{"formula": "LaSb2FeO6", "sg": "R3", "case": "Sn-on-Sb substitution (site 1 of 2), 1-in-6 replacement", "xc": "PBEsol", "remark": "doubtful", "lattice parameter c [angstrom]": 14.43}
{"formula": "ordered Ta0.5Nb0.5S2", "sg": "P63/mmc", "case": "As-on-S substitution (next to 3 Ta), 12.5% As doping", "xc": "PBE+D3(BJ)", "density of states within about 0.4 eV of the Fermi energy [states/eV per atom]": 0.547}
{"formula": "AuSn", "sg": "Cmcm", "case": "neutral Au vacancy, under -1.5% of biaxial strain in the (11-20) plane, 32-atom cell", "xc": "PBEsol", "average outward displacement of the defect's nearest neighbors [angstrom]": -0.127, "max. displacement of host atoms [angstrom]": 0.164}
{"formula": "delafossite LuAgO2", "xc": "r2SCAN", "calculated maximum gap around the Fermi energy [eV]": 2.592, "calculated energy gap between occupied and unoccupied states [eV]": 2.592}